Calculated properties

Within PBE, Hf<sub>3</sub>TiS<sub>8</sub> [P-4m2] (at the lattice parameters of Hf<sub>3</sub>ZrS<sub>8</sub>) is found to have an electron band mass of 0.23 m₀.

Within r2SCAN, CdHg2Zn2S5 [Imm2] (-1.5% biaxial strain in the (010) plane) is found to have an electron band mass of 0.12 m₀.

RuFe3C4 [R3] was studied in LDA (remark: doubtful: the gap is so narrow that the bands may be inverted), where its electron band mass equals 1.26 m₀.

delafossite LuAgO2 [R-3m] was studied in PBEsol, where its electron band mass equals 0.50 m₀.